AsInMg2N4 (No. 31); HSE06 hybrid DFT; formation energy -0.40 eV per atom
GeK2MgTe4 (No. 121); r2SCAN+rVV10 with independent particles and G0W0's gap; difference in optical absorption threshold between polarizations 0.07 eV; independent-particle electronic dielectric constant 5.99; maximum theoretical power conversion efficiency (PCE) of a solar absorber layer 30 nm thick 2.5 %; linear absorption coefficient at a wavelength of 589 nm 0.01 per μm